DFT results

- FeAgAl2 (space group P4/nmm): r2SCAN meta-GGA maximum local magnetic moment 1.08 μB, spontaneous magnetization 0.00 T, abs(P(EF)) 0.00 %, ferromagnetic stabilization energy relative to the lowest competing magnetic order -34 meV per magnetic atom
- Pd5Te3 (space group C2): r2SCAN+rVV10 energy relative to the most stable decomposition products 40 meV atom⁻¹, cohesive energy per atom 4.05 eV/atom, DOS at EF 0.35 per eV per atom
- CoGaGeO5 (space group Pnnm): r2SCAN+U cell volume per atom 11.7 Å3/atom
- Pa2HfO7 (space group R-3m): HSE06 hybrid DFT computed energy band gap 4.59 eV
- Mn2OF2 (space group C2/c): r2SCAN+U maximum local magnetic moment 4.09 μB, spontaneous magnetization 0.00 T, ferromagnetic stabilization energy relative to the lowest competing magnetic order -60 meV per magnetic atom
- Ga5C (space group C2/m): r2SCAN meta-GGA theoretical density 5.34 g/cm3, energy relative to the most stable decomposition products 396 meV atom⁻¹, cohesive energy per atom 3.24 eV/atom, DOS at EF 0.19 per eV per atom
- CuAuSe2 (space group P42/mmc), spin-unpolarized: r2SCAN+rVV10 theoretical density 7.88 g/cm3, cohesive energy per atom 3.48 eV/atom, DOS at EF 0.375 per eV per atom
- BaCdAlF7 (space group P21/c): r2SCAN meta-GGA cell volume per atom 13.4 Å3/atom